Simulation summary

| Crystal | Space group | Theory | Maximal altermagnetic spin-splitting energy [eV] | Mean altermagnetic spin-splitting energy ⟨ΔE⟩ [eV] | Energy of the lowest non-altermagnetic order relative to the lowest altermagnetic order [meV per magnetic atom] |
|---|---|---|---|---|---|
| monoclinic copper chromium oxide (Cu₂CrO₅) | #15 | r2SCAN+U | 0.25 | 0.057 | 8.0 |
| ScOsO4 | P-421m | r2SCAN | 0.45 | 0.109 | 1.7 |
| rhombohedral gadolinium copper oxide (GdCuO₃) | #167 | r2SCAN+U | 0.14 | 0.023 | 1.0 |
| tetragonal iron vanadium fluoride (FeVF₅) | #136 | r2SCAN+U | 0.05 | 0.012 | 0.5 |
| orthorhombic sodium manganese chromium selenide (NaMn₃CrSe₅) | #40 | r2SCAN | 0.40 | 0.084 | 10.5 |
| monoclinic calcium iron vanadium oxide (CaFeVO₅) | #15 | r2SCAN+U | 0.16 | 0.027 | 0.9 |
| monoclinic iron titanium oxide (FeTiO₃) | #9 | r2SCAN+U | 0.07 | 0.019 | 1.6 |
| monoclinic barium manganese oxide (Ba₂Mn₂O₅) | #5 | r2SCAN | 0.15 | 0.033 | 3.1 |
| tetragonal iron molybdenum oxide (FeMoO₄) | #109 | r2SCAN+U | 0.69 | 0.125 | 5.5 |
| rhombohedral lanthanum molybdenum oxide (LaMoO₃) | #167 | r2SCAN+U | 0.13 | 0.027 | 31.2 |
| GeV2O5 | Fddd | r2SCAN+U | 0.19 | 0.047 | 0.5 |
| MnTiO2(OH)2 | Fdd2 | r2SCAN+U | 0.14 | 0.028 | 4.4 |